r2SCAN on HSE06 geometries run on wurtzite gallium nitride in P63mc, In-vacancy pair (InGa–VGa), charge -1, spin 1, about Cs symmetry, nucleus: Ga with 4 N at 1.92 to 1.95 Å, 1.92 Å from the atom with the most spin, mean of 2 alike finished: e²qQ/h for ⁶⁹Ga = 11.5 MHz, Voronoi spin population of the atom = -0.007 electrons